First-principles data

compound	system	theory	remark	infrared intensity (per cell, field normal to the surface) [km/mol]
OH-terminated α-cristobalite SiO2(101) with 4.9 single Si-OH groups per nm²	band of the rock of CH3 bonded to Si (the highest in wavenumber of 3 such; 3 modes per cell) at the reacting site before the step O-SiMe3* + InMe3 → O-InMe2* + SiMe4 (earlier: SiMe3(NMe2) binds at O-H and loses NMe2 as HNMe2), cell covering 1.6 square nanometres	r²SCAN+rVV10	not checked against measurements	33